interstitial H at the coincidence interface of Si-terminated NiSi2(111) with O-terminated α-quartz SiO2(0001), one solute atom per 0.88 nm², matched at 7:4 surface cells, rotated by 19.1°, SiO2 strained by 2.4% and 2.4%
functional: DFT-r2SCAN
remark: not checked against measurements; an idealized interface, with no sites tried inside the SiO2; the partner has distorted; the conductor would break within itself first; the bare oxygen-rich face may have a lower form
EFS^seg, bulk NiSi2 interstitial site to NiSi2 fracture surface (negative if bound): -2.46 eV

interstitial H at the Si-terminated NiSi2(111)/N-terminated TiN(111) coincidence interface, solute coverage 1 atom per 0.88 nm², 7:12 coincidence cell, 10.9° rotation, TiN strained -2.8% and -2.8%
functional: DFT-r2SCAN
remark: not checked against measurements; an idealized interface, with no sites tried inside the TiN; the conductor would break within itself first; the fracture surfaces are metastable
EFS^seg, bulk NiSi2 interstitial site to NiSi2 fracture surface (negative if bound): -2.62 eV